Compound & Space group & Functional & Result & measured \\
\hline
Nb8W7Si3B6 & No. 140 & r2SCAN meta-GGA & density 11.26 g/cm³; energy above competing phases -1 meV/atom; cohesive energy 7.19 eV/atom; states at Fermi level 0.35 per eV per atom & - \\
K3Sr5Ge4Ta4O24 & No. 166 & r2SCAN meta-GGA & density 6.58 g/cm³; energy above competing phases 60 meV/atom; cohesive energy 5.90 eV/atom; states at Fermi level 0.13 per eV per atom & - \\
Tl2Ag5O6 & No. 162 & r2SCAN meta-GGA & density 8.91 g/cm³; energy above competing phases 20 meV/atom; cohesive energy 3.11 eV/atom; states at Fermi level 0.58 per eV per atom & - \\
As4S3 & P213 & r²SCAN+rVV10 & density 3.47 g/cm³; cohesive energy 3.18 eV/atom & As4S3 (dimorphite, Pnma): density 3.6 g/cm³ (calculated from X-ray cell) \\
ScHfSb & No. 129 & r2SCAN meta-GGA & density 8.37 g/cm³; energy above competing phases 18 meV/atom; cohesive energy 5.07 eV/atom; states at Fermi level 0.82 per eV per atom & - \\
NaY4Th3As6Te2 & R-3m & r2SCAN meta-GGA & density 6.80 g/cm³; energy above competing phases 18 meV/atom; cohesive energy 5.24 eV/atom; states at Fermi level 0.32 per eV per atom & - \\
lead sulphide (PbS) & No. 62 & r²SCAN+rVV10 & density 7.58 g/cm³; energy above competing phases 14 meV/atom; cohesive energy 3.75 eV/atom & PbS (Fm-3m): cohesive energy 574.2 kJ/mol (298 K); PbS (cubic, Fm-3m): density 7.6 g/cm³ (298 K) \\
Sr2AuAl7 & No. 115 & r2SCAN meta-GGA & density 4.29 g/cm³; energy above competing phases 44 meV/atom; cohesive energy 3.58 eV/atom; states at Fermi level 0.23 per eV per atom & - \\